Calculations on a F atom occupying an O lattice site adjacent to a S atom occupying an O lattice site (F$_{\mathrm{O}}$–S$_{\mathrm{O}}$) in baddeleyite-type HfO$_2$ (charge 0, spin 1/2, on the O site with 3 Hf at a mean 2.08 Å and the O site with 3 Hf at a mean 2.08 Å, about C1 symmetry, nucleus: Hf with 7 O at 2.04 to 2.27 Å, 5.61 Å from the atom with the most spin) with DD-PBE0 on HSE06 geometries (remark: hardly checked against measurements for such a metal; this charge is never the stable one; the orbital term is left out, and may be large; the isotropic part lacks core polarization) yield an isotropic ¹⁷⁷Hf hyperfine coupling a of 10.4 MHz and an axial ¹⁷⁷Hf hyperfine coupling b (A∥ = a + 2b) of -0.28 MHz. Calculations on Co on Hf's site in HfSiO4 in I41/amd (charge -3, spin 1, about C2v symmetry, nucleus: Hf with 8 O at 2.00 to 2.36 Å, 3.4 Å from the atom with the most spin, mean of 2 alike) with r2SCAN on HSE06 geometries (remark: hardly checked against measurements for such a metal; the isotropic part lacks core polarization) yield an isotropic ¹⁷⁷Hf hyperfine coupling a of 0.24 MHz and an axial ¹⁷⁷Hf hyperfine coupling b (A∥ = a + 2b) of 0.20 MHz. Calculations on a La atom occupying a Zr lattice site adjacent to a H interstitial (La$_{\mathrm{Zr}}$–H$_{\mathrm{i}}$) in HfZrO$_4$ in Pc (polar orthorhombic phase, Hf and Zr in alternate (001) planes, charge +1, spin 1/2, about C1 symmetry, nucleus: Hf with 7 O at 2.01 to 2.28 Å, 4.01 Å from the atom with the most spin) with HSE06 (remark: a lower, rearranged state exists; the isotropic part lacks core polarization) yield an isotropic ¹⁷⁷Hf hyperfine coupling a of 16.5 MHz and an axial ¹⁷⁷Hf hyperfine coupling b (A∥ = a + 2b) of 5.00 MHz.